{"compound": "Cd₂ZnSe₂Te", "space_group": "P3m1, trigonal", "system": "(112̄0) slab, 8.8 Å thick", "method": "r²SCAN", "mean distance to the closest neighbouring atom [Å]": 2.544, "extent of the slab's atomic coordinates along the surface normal [Å]": 6.929, "minimum interatomic distance [Å]": 2.387}
{"compound": "WC", "system": "(112̄0)-oriented slab, around 9 angstroms thick, outermost carbon swapped out for arsenic", "method": "GGA-PBE", "mean distance to the closest neighbouring atom [Å]": 2.133, "out-of-plane distance between the outermost atoms [Å]": 9.077, "shortest interatomic distance between a substituted site and the remainder of the film [Å]": 2.591}
{"compound": "SnPbO₂Cl₂", "space_group": "Pc, monoclinic", "system": "free-standing 2D crystal, thickness of 2 layers", "method": "rev-vdW-DF2", "mean distance to the closest neighbouring atom [Å]": 2.220, "out-of-plane distance between the outermost atoms [Å]": 14.30, "mean spacing of neighbouring layers [Å]": 8.363}
{"compound": "ordered Ta₀.₅Nb₀.₅C", "space_group": "P4/mmm, tetragonal", "system": "(110) slab, 6.6 Å thick", "method": "LDA", "mean distance to the closest neighbouring atom [Å]": 2.141, "extent of the slab's atomic coordinates along the surface normal [Å]": 4.585, "minimum interatomic distance [Å]": 2.063}
{"compound": "Cr₃Te₂Se", "space_group": "P6̄m2, hexagonal", "system": "(112̄0) slab, 3.8 Å thick", "method": "GGA-PBEsol", "mean distance to the closest neighbouring atom [Å]": 2.590, "extent of the slab's atomic coordinates along the surface normal [Å]": 2.557, "minimum interatomic distance [Å]": 2.478}
{"compound": "VN", "space_group": "P6₃/mmc, hexagonal", "system": "(101̄0) slab, 4.8 Å thick", "method": "GGA-PBE", "mean distance to the closest neighbouring atom [Å]": 1.983, "extent of the slab's atomic coordinates along the surface normal [Å]": 3.631, "minimum interatomic distance [Å]": 1.970}
{"compound": "HfWC", "space_group": "P3m1", "system": "(11-20) surface, 6.2 Å film", "method": "GGA-PBEsol", "mean distance to the closest neighbouring atom [Å]": 2.089, "extent of the slab's atomic coordinates along the surface normal [Å]": 4.722, "minimum interatomic distance [Å]": 1.986}
{"compound": "WC-type NbN", "space_group": "P6̄m2, hexagonal", "system": "(112̄0) slab, 7.3 Å thick", "method": "GGA-PBEsol", "mean distance to the closest neighbouring atom [Å]": 2.127, "extent of the slab's atomic coordinates along the surface normal [Å]": 5.676, "minimum interatomic distance [Å]": 2.040}
{"compound": "In₃Y", "system": "(111)-oriented slab, around 11 angstroms thick, outermost indium swapped out for palladium", "method": "GGA-PBE", "mean distance to the closest neighbouring atom [Å]": 2.864, "out-of-plane distance between the outermost atoms [Å]": 7.897, "shortest interatomic distance between a substituted site and the remainder of the film [Å]": 2.813}
{"compound": "GeSb₂Se₂Te₂", "space_group": "R3m, rhombohedral", "system": "free-standing 2D crystal, 1L nanosheet", "method": "rev-vdW-DF2", "mean distance to the closest neighbouring atom [Å]": 2.868, "out-of-plane distance between the outermost atoms [Å]": 10.77, "lattice parameter a [Å]": 4.123}
{"compound": "CaFe2P2", "space_group": "I4/mmm", "system": "(100) surface, 3.8 Å film", "method": "GGA-PBEsol", "mean distance to the closest neighbouring atom [Å]": 2.332, "extent of the slab's atomic coordinates along the surface normal [Å]": 2.057, "minimum interatomic distance [Å]": 2.205}
{"compound": "NbSiC₂", "space_group": "P3m1, trigonal", "system": "(112̄0) slab, 9.7 Å thick", "method": "GGA-PBE", "mean distance to the closest neighbouring atom [Å]": 1.918, "extent of the slab's atomic coordinates along the surface normal [Å]": 8.264, "minimum interatomic distance [Å]": 1.814}
{"compound": "Ni₃FeB₂", "space_group": "Fmm2, orthorhombic", "system": "(110) slab, 3.6 Å thick", "method": "GGA-PBEsol", "remark": "not the ground state", "mean distance to the closest neighbouring atom [Å]": 1.936, "extent of the slab's atomic coordinates along the surface normal [Å]": 2.467, "minimum interatomic distance [Å]": 1.829}
{"compound": "WHfO₄", "space_group": "Cmmm, orthorhombic", "system": "(100) slab, 10.1 Å thick", "method": "GGA-PBEsol", "mean distance to the closest neighbouring atom [Å]": 1.961, "extent of the slab's atomic coordinates along the surface normal [Å]": 9.509, "minimum interatomic distance [Å]": 1.869}
{"compound": "CuAuSb₂", "space_group": "P3̄m1, trigonal", "system": "(101̄0) slab, 15.1 Å thick", "method": "GGA-PBE", "mean distance to the closest neighbouring atom [Å]": 2.688, "extent of the slab's atomic coordinates along the surface normal [Å]": 13.72, "minimum interatomic distance [Å]": 2.647}
{"compound": "Sb₃GaSe₄Te₂", "space_group": "Cm, monoclinic", "system": "free-standing 2D crystal, thickness of 2 layers", "method": "r2SCAN+D3(BJ)", "mean distance to the closest neighbouring atom [Å]": 2.732, "out-of-plane distance between the outermost atoms [Å]": 16.48, "mean spacing of neighbouring layers [Å]": 9.720}
{"compound": "Ag₂S", "space_group": "Cmcm, orthorhombic", "system": "(100) slab, 9.2 Å thick", "method": "GGA-PBE", "mean distance to the closest neighbouring atom [Å]": 2.422, "extent of the slab's atomic coordinates along the surface normal [Å]": 7.863, "minimum interatomic distance [Å]": 2.376}
{"compound": "InGaAsSb", "space_group": "P3m1", "system": "(11-20) surface, 4.4 Å film", "method": "GGA-PBE", "mean distance to the closest neighbouring atom [Å]": 2.548, "extent of the slab's atomic coordinates along the surface normal [Å]": 3.193, "minimum interatomic distance [Å]": 2.442}
{"compound": "zinc blende AlP", "space_group": "F4̄3m, cubic", "system": "(110) slab, 7.7 Å thick", "method": "GGA-PBEsol", "mean distance to the closest neighbouring atom [Å]": 2.335, "extent of the slab's atomic coordinates along the surface normal [Å]": 6.202, "minimum interatomic distance [Å]": 2.326}
{"compound": "ZnLiN", "system": "(110)-oriented slab, around 10 angstroms thick, outermost lithium swapped out for copper", "method": "GGA-PBE", "mean distance to the closest neighbouring atom [Å]": 2.003, "out-of-plane distance between the outermost atoms [Å]": 9.765, "shortest interatomic distance between a substituted site and the remainder of the film [Å]": 1.800}
{"compound": "wurtzite MgO", "space_group": "P6₃mc, hexagonal", "system": "(101̄0) slab, 11.4 Å thick", "method": "GGA-PBEsol", "mean distance to the closest neighbouring atom [Å]": 1.934, "extent of the slab's atomic coordinates along the surface normal [Å]": 9.395, "minimum interatomic distance [Å]": 1.887}
{"compound": "ordered AlP₀.₇₅As₀.₂₅", "space_group": "R3m, rhombohedral", "system": "(112̄0) slab, 7.9 Å thick", "method": "GGA-PBE", "mean distance to the closest neighbouring atom [Å]": 2.361, "extent of the slab's atomic coordinates along the surface normal [Å]": 6.642, "minimum interatomic distance [Å]": 2.334}
{"compound": "Zr₂Hf₂N₃", "space_group": "R3m, rhombohedral", "system": "(112̄0) slab, 4.8 Å thick", "method": "GGA-PBE", "mean distance to the closest neighbouring atom [Å]": 2.107, "extent of the slab's atomic coordinates along the surface normal [Å]": 3.182, "minimum interatomic distance [Å]": 2.005}
{"compound": "HgCdSeTe", "space_group": "P3m1, trigonal", "system": "(112̄0) slab, 6.7 Å thick", "method": "GGA-PBEsol", "mean distance to the closest neighbouring atom [Å]": 2.645, "extent of the slab's atomic coordinates along the surface normal [Å]": 4.975, "minimum interatomic distance [Å]": 2.576}